DFT results

LAK on r2SCAN geometries predicts that an O atom (bonded to 1 In and 3 Zn; 3.90 Å from the defect) at an O vacancy holding one H (charge -1; as H on metal; the missing O was bonded to 2 In and 2 Zn; nearest metals Zn at 1.8 Å, In at 2.1 Å, Zn at 2.1 Å, In at 2.4 Å and Ga at 3.3 Å) in amorphous InGaZnO₄ cooled from the melt at 270 K/ps (remark: such values missed their lab check; a learned potential made the glass; it may ionize in a larger cell; metals trap two of the electrons, and in HSE06 such forms are almost never as stable as charge +1) has a quadrupole coupling C_Q of ¹⁷O of 1.20 MHz.